Computed values

| Formula | Symmetry | Case | Functional | Input band gap at the HSE06 level [eV] |
|---|---|---|---|---|
| Y₃Au₃Bi₄ intermetallic | I4̄3d | temperature: 300, bands: hse06, carriers: holes, doping: 19 | r²SCAN's bands fitted to HSE06's (without spin-orbit coupling) | 0.74 |
| 2H-gallium(III) arsenide | - | temperature: 300, bands: hse06, carriers: electrons, doping: 18 | r²SCAN's bands fitted to HSE06's (without spin-orbit coupling) | 1.36 |
| alpha-ZrNI | Pmmn | temperature: 900, bands: hse06, carriers: electrons, doping: 18 | r²SCAN's bands fitted to HSE06's (without spin-orbit coupling) | 2.16 |
| Mg₄GeO₆ | R3̄m | temperature: 300, bands: hse06, carriers: electrons, doping: 19 | r²SCAN's bands fitted to HSE06's (without spin-orbit coupling) | 5.22 |
| alpha-PbO2-type titania | - | temperature: 300, bands: hse06, carriers: holes, doping: 19 | r²SCAN's bands fitted to HSE06's (without spin-orbit coupling) | 4.19 |
| Cs₂NaNi₃RhTe₆ | R3̄m | temperature: 300, bands: hse06, carriers: holes, doping: 19 | r²SCAN's bands fitted to HSE06's (without spin-orbit coupling) | 1.05 |
| Ga₃SiAs₃ | R3 | temperature: 300, bands: hse06, carriers: electrons, doping: 18 | r²SCAN's bands fitted to HSE06's (without spin-orbit coupling) | 1.62 |
| Zn₄SiO₆ | P3 | temperature: 300, bands: hse06, carriers: electrons, doping: 19 | r²SCAN's bands fitted to HSE06's (without spin-orbit coupling) | 3.89 |